Computed values

Formula & Space group & Case & Functional & Result \\
\hline
Rb2CuI3 & C2/c & - & r2SCAN+rVV10 & magnitude of e²qQ/h at the Cu site 45.2 MHz; highest zero-field quadrupole resonance frequency of the Cu nuclei 22.6 MHz \\
VMo2Al & P42/mmc & - & r2SCAN & average interband ε₂ between 800 and 2500 nm 60 \\
hexagonal ZrCoGa & P-62m, No. 189 & - & r2SCAN & Zr 4d PDOS at EF (states/eV/Zr atom) 0.54; Co 3d PDOS at EF (states/eV/Co atom) 0.48; Ga 4s PDOS at EF (states/eV/Ga atom) 0.011; Ga 4p PDOS at EF (states/eV/Ga atom) 0.29 \\
monoclinic La2Cu2Ag3 & C2/m, No. 12 & - & r2SCAN & small-sphere absorption in water over the 400–700 nm range 22 μm²/μm³; small-sphere absorption in water over the 700–1350 nm range 5.4 μm²/μm³ \\
orthorhombic Ni3AuN & Pmmm, No. 47 & - & r2SCAN & ρλ along the worst axis 15.3 ×10⁻¹⁶ Ω m² \\
monoclinic Y5SbS5 & C2/m, No. 12 & - & r2SCAN+rVV10 & shear modulus μ 45.7 GPa; Young's modulus E 113 GPa; negative ratio of transverse to axial strain 0.24; mass per unit volume 4.47 g/cc; B 72.5 GPa; AU 1.0 \\
orthorhombic TlZnAlF6 & Imma, No. 74 & - & r2SCAN shifted to the HSE06 gap & real part of the refractive index for E ∥ a at 589 nm 1.57; n (E ∥ b, λ = 589 nm) 1.56; index of refraction along c at a wavelength of 589 nm 1.57 \\
triclinic BaGeB2Se6 & P1, No. 1 & - & r2SCAN & CBM effective mass 1.70 m_e \\
C7H6ClNO3S & P21/c & - & r2SCAN+rVV10 & shortest C–H distance 1.08 angstrom; shortest O–N distance 1.23 angstrom; nearest-neighbour spacing d(C–C) 1.38 angstrom; shortest O–S distance 1.49 angstrom; shortest C–Cl distance 1.77 angstrom \\
Cu3TiTe2S2 & Cmm2 & - & r2SCAN & R(450 nm) 33 %; R(550 nm) 33 %; R(633 nm) 24 %; R(650 nm) 22 % \\
monoclinic C6H4Cl2O2S & P2_1/c, No. 14 & - & r2SCAN+rVV10 shifted to the HSE06 gap & static refractive index n(0) 1.80; ε_inf 3.24; refractive index n (λ = 589 nm) 1.85; Δn(λ → ∞) 0.244; 589 nm birefringence 0.274; V-number 23 \\
FeInGaO4 & Imma & - & HSE06 & largest unsigned sphere-projected magnetic moment among iron sites 3.51 Bohr magnetons \\
hexagonal LaRh6SiSb3 & P-6m2, No. 187 & - & r2SCAN & heat of formation -0.74 eV atom⁻¹ \\
rhombohedral RbKSc2Br8 & R-3, No. 148 & - & r2SCAN+rVV10 & occupied Br 4p band center relative to the valence band maximum -1.03 eV \\
tetragonal CaRuSn4 & I4/mcm, No. 140 & 119Sn Mössbauer parameters & r2SCAN & Sn isomer shift δ (vs. CaSnO3 or SnO2) 2.19 mm/s; quadrupolar splitting for Sn 1.04 mm/s; principal component of the electric field gradient at the tin site -11.1 ×10²¹ V/m²; (Vxx − Vyy)/Vzz at the Sn site 0.92 \\
tetragonal ordered HgTe0.75S0.25 & P-4m2, No. 115 & - & HSE06 & calculated electronic band gap 0.00 eV \\
orthorhombic Rb2KCaCl5 & Immm, No. 71 & - & r2SCAN & r2SCAN band gap without spin-orbit coupling 5.10 eV \\
Ag4B9Se9 & P-1 & - & r2SCAN & effective mass of holes at an angle of 15° to [11−1] 0.45 m_e; effective mass of holes at an angle of 8° to [1−10] 0.93 m_e; effective mass of holes at an angle of 8° to [111] 2.2 m_e \\
orthorhombic Sc5Pt6In & Immm, No. 71 & - & r2SCAN & mean Bader basin volume V_Bader of Sc 9.9 Å^3; mean Bader basin volume V_Bader of Pt 24.3 Å^3; mean Bader basin volume V_Bader of In 17.1 Å^3 \\
tetragonal Sc2Ga2Al & P4/mbm, No. 127 & - & r2SCAN & bare plasma frequency ωpl 3.83 eV; RMS Fermi velocity 4.60 ×10⁵ m/s; ρ0λ product 16.3 ×10⁻¹⁶ Ω m²; lowest free-carrier plasma energy 3.60 eV; ħω_p (max) 3.94 eV; resistivity–mean free path product along the best axis 15.8 ×10⁻¹⁶ Ω m² \\
orthorhombic FeRhIr3B3 & Pmmm, No. 47 & - & r2SCAN & ρλ along the worst axis 547 ×10⁻¹⁶ Ω m² \\
tetragonal Pd4AgZn5 & P4/mmm, No. 123 & - & r2SCAN & bulk modulus 143 GPa \\
rhombohedral Tb2PtAl6Si4 & R-3m, No. 166 & - & r2SCAN & Tb 5d PDOS at EF (states/eV/Tb atom) 0.41; Pt 5d PDOS at EF (states/eV/Pt atom) 0.077; Al 3p PDOS at EF (states/eV/Al atom) 0.13; Si 3p PDOS at EF (states/eV/Si atom) 0.12 \\
cubic ZrFe4Sb & F-43m, No. 216 & - & r2SCAN & Zr 4d orbital occupancy per atom 3.3; centre of gravity of the occupied Zr 4d states with respect to the Fermi energy -2.54 eV; Fe 3d orbital occupancy per atom 6.8; centre of gravity of the occupied Fe 3d states with respect to the Fermi energy -2.50 eV; Sb 5s orbital occupancy per atom 1.6; centre of gravity of the occupied Sb 5s states with respect to the Fermi energy -10.68 eV \\